Simulation summary

the (10-16) twin boundary in WC-type TaN by r2SCAN => radius of the largest interstitial hole, to the nearest nucleus 2.21 Å
pyridine adsorbed on amorphous HfO2 with 6.7 F per nm², molecularly adsorbed at 0.84 per nm² by RPA@PBEsol//r²SCAN+rVV10 (remark: not checked against measurements; one small patch, and a learned potential made the glass; the surface is metastable, as it has a lower form) => adsorption energy (negative if bound) -1.54 eV
interstitial O in amorphous In-Ga-Zn oxide (In:Ga:Zn = 2:1:1), at a site where it rests at charge 0 as a peroxide ion, with O bonded to Ga at 2.01 Å, In at 2.18 Å, and O bonded to In at 2.20 Å, In at 2.21 Å, In at 2.60 Å by r2SCAN (remark: a learned potential made the glass; not checked against measurements, and a related check on crystals missed; one site in one model) => transition level above valence band (0/-2) 0.93 eV
BH3(a) → BH2(a) + H(a) on the Mo(110) facet by harmonic transition-state theory on rev-vdW-DF2 (remark: this method missed its lab check on barriers) => log10 of the forward rate constant in s⁻¹ (200 °C) 10.1, log10 of the forward rate constant in s⁻¹ (300 °C) 10.7, log10 of the forward rate constant in s⁻¹ (400 °C) 11.2, log10 of the backward rate constant in s⁻¹ (300 °C, per site at unit coverages) 7.9, log10 of the reaction probability per collision from the gas (300 °C) 0.0
gas-phase dissociative ionization e⁻ + SiH2(NEt2)2 → SiH(NEt2)2 + H⁺ + 2 e⁻ by B2GP-PLYP-D3(BJ)//ωB97X-D3(BJ) (remark: not checked against measurements) => thermochemical threshold energy at 0 K 17.43 eV
gas-phase dissociation Mo(NMe2)4⁺ → Mo(NMe2)3 + NMe2⁺ by ωB97M-V//ωB97X-D3(BJ) (remark: not checked against measurements; a ground state's spin is unsure; the ion is taken intact, though it has a lower isomer) => dissociation energy at 0 K 6.43 eV
otherwise H-covered Si(001)-2×1, reaction Si2H6(g) → SiH3* + SiH3* (dissociative adsorption; SiH3 goes to the Si atom and SiH3 to the Sn atom) at the two atoms of one dimer (bare Si and bare Sn), 2.36 nm² cell by HSE06-D3(BJ)//r²SCAN+rVV10 with a ωB97M-V cluster correction (remark: r2SCAN+rVV10 missed its lab check on barriers; one fragment hasn't reached its own site; other bonds change too) => reverse barrier 0.47 eV
the reaction CHCHCHCHC(C)O* + O* → CCHCHCHC(C)O* + OH* on Ir(211) by r²SCAN+rVV10//rev-vdW-DF2 (remark: not checked against measurements) => reaction energy (each species adsorbed separately) 0.18 eV
OH adsorption complex on clean Ti(0001), molecularly adsorbed at 0.84 per nm² by r²SCAN+rVV10 (remark: the slab's magnetism is unchecked; the slab's magnetism is probably much exaggerated; at best metastable, as a reacted form is lower in r2SCAN+rVV10) => work function change on adsorption -0.35 eV, magnitude of the adsorbate's Hirshfeld spin moment 0.10 μB
gaseous BHI2, 10 Pa in N2 carrier gas at 100 Pa by unimolecular rate theory on CCSD(T)//PBE0-D3(BJ) (remark: the same calculation in ωB97M-V missed its lab check on main-group rates) => log10 of the total one-step unimolecular decomposition rate in s⁻¹ (100 °C) -32.5, log10 of the total one-step unimolecular decomposition rate in s⁻¹ (200 °C) -23.2, log10 of the total one-step unimolecular decomposition rate in s⁻¹ (300 °C) -17.2, log10 of the total one-step unimolecular decomposition rate in s⁻¹ (400 °C) -13.0
gaseous HfCpCl3⁺, doublet, cation of: trichloro(cyclopentadienyl)hafnium by ωB97X-D3(BJ) => zero-point energy 2.341 eV
Cu in Fm-3m, Zn-C pair (Zn on Cu's site and interstitial C), 108-site supercell, 4.02 Å apart, sharing 1 host neighbour, C beside 6 Cu by r2SCAN => shortest C-Cu distance 1.90 Å